Simulation summary

Task: estimate the r2SCAN result for EuYBiAuO6 (P-1) (remark: the magnetic order is undecided).
Answer: largest site-resolved magnetic moment 6.00 μ_B, net magnetization 0.49 T, unsigned degree of spin polarisation at EF 90 % and lowest energy among non-FM spin configurations, referenced to FM 0.0 meV per magnetic atom

Q: What does r2SCAN give for Hf3 Te1 (C2/m) (NM calculation)?
A: The mean atomic volume is 27 Å3/atom.